thermal ALD of Ni on Ni(111) using NiCp(NO) followed by N2H4, doses: 10 Pa for 2 s then 100 Pa for 10 s, with 5 s purges
functional: a mean-field microkinetic model on rev-vdW-DF2 (worse than guessing on published processes)
remark: this model missed its lab check; may miss an oxide, with no Hubbard U; the model has no sink for the precursor's carbon, so any that stays limits growth; no sign that the precursor is stable; saturation is unsure, as dense layers rebuild the surface; rests on which adsorbates are assumed to crowd each other; the precursor may go on decomposing, so the real window may end far lower; the film may be impure
top of the ALD temperature window over a 50 to 400 °C sweep: 400 °C

thermal ALD of Mo on Mo(110) from Mo(CH2CHCH2)4, then HCOOH, doses: 10 Pa for 2 s then 100 Pa for 10 s, with 5 s purges
functional: a mean-field microkinetic model on r²SCAN+rVV10//rev-vdW-DF2 (worse than guessing on published processes)
remark: this model missed its lab check; the precursor already loosens a ligand as it lands; the model has no sink for the precursor's carbon, so any that stays limits growth; no sign that the precursor is stable; saturation is unsure, as dense layers rebuild the surface
top of the ALD temperature window over a 50 to 400 °C sweep: 400 °C

Ru thermal ALD on the Ru(10-11) surface with Ru(acac)3 as the precursor and N2H4 as the co-reactant, doses: 10 Pa for 2 s then 100 Pa for 10 s, with 5 s purges, acac: acetylacetonate
functional: a mean-field microkinetic model on rev-vdW-DF2 (worse than guessing on published processes)
remark: this model missed its lab check; the precursor already loosens a ligand as it lands; the model has no sink for the precursor's carbon, so any that stays limits growth; no sign that the precursor is stable; rests on which adsorbates are assumed to crowd each other; the precursor may go on decomposing, so the real window may end far lower; the film may be impure
top of the ALD temperature window over a 50 to 400 °C sweep: 400 °C

three-step thermal ALD of Ir on the Ir(111) surface with sequential Ir(CH2CHCH2)(CO)3, O3 and H2 exposures, doses: 10 Pa for 2 s then 100 Pa for 10 s then 100 Pa for 10 s, with 5 s purges
functional: a mean-field microkinetic model on optB88-vdW//rev-vdW-DF2 (worse than guessing on published processes)
remark: this model missed its lab check; the model has no sink for the precursor's carbon, so any that stays limits growth; no sign that the precursor is stable; the window has gaps; near this end, growth that counts as self-limited may still rise with the dose
top of the ALD temperature window over a 50 to 400 °C sweep: 250 °C

thermal ALD of Co on Co(0001) from CoCp2, then O2, then CH3OH, doses: 10 Pa for 2 s then 100 Pa for 10 s then 100 Pa for 10 s, with 5 s purges
functional: a mean-field microkinetic model on r²SCAN+rVV10//rev-vdW-DF2 (worse than guessing on published processes)
remark: this model missed its lab check; the model has no sink for the precursor's carbon, so any that stays limits growth; no sign that the precursor is stable; saturation is unsure, as dense layers rebuild the surface
top of the ALD temperature window over a 50 to 400 °C sweep: 400 °C

Rh(acac)(CO)2/O3 thermal ALD process for Rh on Rh(100), doses: 10 Pa for 2 s then 100 Pa for 10 s, with 5 s purges, acac: acetylacetonate
functional: a mean-field microkinetic model on r²SCAN+rVV10//rev-vdW-DF2 (worse than guessing on published processes)
remark: this model missed its lab check; the model has no sink for the precursor's carbon, so any that stays limits growth; no sign that the precursor is stable; saturation is unsure, as dense layers rebuild the surface; the window has gaps
top of the ALD temperature window over a 50 to 400 °C sweep: 400 °C